First-principles data

Formula & Symmetry & Case & Theory & Remark & Result \\
\hline
weberite-type AlF7Na2Ni & - & neutral nickel-site vacancy, 44 atoms per supercell & r2SCAN & doubtful & total spin magnetic moment of the cell 4 Bohr magnetons; max. atomic spin moment ms 1.418 Bohr magnetons \\
monoclinic C2GeSi9 & Pm & neutral antisite silicon on the carbon sublattice (site 1 of 2), 24-atom supercell, elemental reference states & PBEsol & - & formation energy 0.2 eV \\
WC-type MoP & - & - & WC & - & near-Fermi-level density of states (DOS, window half-width ≈ 0.2 eV) 0.390 states/eV per atom; ⟨vF⟩ 6.202 10⁵ m/s \\
WSn2 & P6222 & - & PBE & - & lattice constant a 5.251 angstrom; lattice constant c 7.521 angstrom; mass density 11.69 g cm⁻³; mean nearest-neighbour (NN) spacing 2.924 angstrom; shortest interatomic distance d_min 2.924 angstrom \\
monoclinic GaInSe2 & Pm & nanosheet, 2 ML & PBE+D3(BJ) & - & mean nearest-neighbour (NN) spacing 2.514 angstrom; thickness between the outermost atoms 13.32 angstrom; average spacing between neighboring layers 8.167 angstrom \\
hexagonal CdSe3Zn2 & P63mc & - & r2SCAN & - & formation energy from the elements -0.8 eV per atom \\
trigonal SSeSn & P3m1 & nanosheet, 4 ML & LDA & doubtful & ionisation energy 6.4 eV \\
tetragonal CNTi2 & P4/mmm & - & PBE & - & formation energy from the elements -1.3 eV per atom \\
tetragonal AlGaIn2P4 & P-42m & - & PBEsol & - & electron effective mass 0.19 m_e \\
triclinic CGe6Si7 & P1 & neutral germanium-site vacancy (site 2 of 6), 28-atom supercell, elemental reference states & PET-MAD-S 1.6 (machine-learned potential) & - & formation energy 2.8 eV \\
RhPd2 & P-3m1 & (0001) surface, 6.7 Å film & PBEsol & - & near-Fermi-level density of states (DOS, window half-width ≈ 0.2 eV) 1.958 states/eV per atom \\
orthorhombic Cd2Mg5Se7 & Immm & - & r2SCAN & - & electron effective mass 0.36 m_e \\